Simulation summary

| crystal | symmetry | method | remark | formation enthalpy [eV per atom] | experiment |
|---|---|---|---|---|---|
| Ag2CuSiTe4 | I-42m | MACE-MPA-0 (machine-learned potential) | - | -0.10 | - |
| CaCu5AlGa | Cmcm | GGA-PBEsol | - | -0.05 | - |
| RhPtAl2 | P4/mmm | vdW-DF | - | -0.99 | - |
| W4Ru3Ir | Fmm2 | GGA-PBEsol | - | -0.03 | - |
| TaNbPdTe6 | Cm | HSE | doubtful: it includes the strain energy of another functional's geometry | -0.50 | - |
| MgZr3C | Pm-3m | SCAN | - | -0.43 | - |
| RuIr3O8 | Immm | MS2 | doubtful: it includes the strain energy of another functional's geometry | -0.95 | - |
| HfIr6Sn | P4/mmm | mBEEF | - | -0.42 | - |
| Pb2SeS | P4/mmm | AM05 | - | -0.50 | - |
| Cs3Rb2AuBiSb | R3m | PET-OMAD-S (machine-learned potential) | - | -0.45 | - |
| Ge5Se5S | Cm | GGA-PBEsol | - | -0.23 | - |
| Mo3VS7Te | Pm | r²SCAN+D3(BJ) | - | -0.94 | - |
| Mg3CdHgSeTe4 | Cm | GAM | - | -0.39 | - |
| In4GaP3As2 | Imm2 | DFT-LDA | doubtful: it includes the strain energy of another functional's geometry | -0.23 | - |
| Cr2Ru3Rh3Cd4 | Pmmm | GGA-PBEsol | - | 0.15 | - |
| Sc6Bi2P | P-62m | SCAN+rVV10 | - | -0.86 | - |
| Pd3TeSe5 | R3 | SevenNet-0 (machine-learned potential) | - | -0.30 | - |
| C3H9ClSn | P21/m | PBEsol+D3(BJ) | doubtful: it includes the strain energy of another functional's geometry | -0.23 | - |
| AlSb | Cmcm | HSE | - | -0.02 | AlSb (zincblende, F-43m): formation enthalpy -0.26 eV/atom (300 K) |
| Sn4SO7 | R3 | revTPSS | doubtful: it includes the strain energy of another functional's geometry | -1.43 | - |
| MnRuRhGa | R3m | r²SCAN | - | -0.51 | - |
| La2RhIn4Ge2 | I4/mmm | r²SCAN | - | -0.67 | - |
| Li3AgAl4O8 | R-3m | r²SCAN | - | -2.57 | - |
| C6Cl2P2S4 | P21/c | r²SCAN+D3(BJ)-ATM | doubtful: it includes the strain energy of another functional's geometry | 0.09 | - |
| As3InS6 | Cmc21 | GGA-PBEsol | - | -0.14 | - |
| Pd3C | P6322 | rSCAN | - | 0.16 | - |
| TiSn2S3Se3 | R3 | PET-OMat-S+D3(BJ) (machine-learned potential) | - | -0.66 | - |
| InAl4N2P3 | R3m | r²SCAN | - | -0.64 | - |
| GaTaO4 | P1 | GGA-PBEsol | - | -2.46 | - |
| CdGePAs | I212121 | r²SCAN+D3(BJ) | doubtful: it includes the strain energy of another functional's geometry | -0.14 | - |
| ZrPt2Se6 | C2/m | r²SCAN | doubtful: it includes the strain energy of another functional's geometry | -0.78 | - |
| CaScPb6 | P4/mmm | r²SCAN | - | -0.30 | - |